Computed values

SevenNet-0 (machine-learned potential) gives a (11-20)-oriented Hg1 S1 Te3 Zn3 surface (P3m1) (4.2 Å thin film) a surface energy of 0.1 J/m2.

PET-OMat-S (machine-learned potential) gives a (110)-oriented Co2 Ge1 Ru1 Si2 surface (P4mm) (6.1 Å thin film) a surface energy of 1.0 J/m2.

DFT (PBEsol) predicts that a (11-20)-oriented As1 Ga3 In1 Sb3 surface (R3m) (8.6 Å thin film) has a surface energy of 0.5 J/m2.

HSE06 hybrid DFT predicts that a (100)-oriented C1 Cr2 La2 Si2 surface (I4/mmm) (6.0 Å thin film) (remark: doubtful: it includes the strain energy of another functional's geometry) has a surface energy of 0.8 J/m2.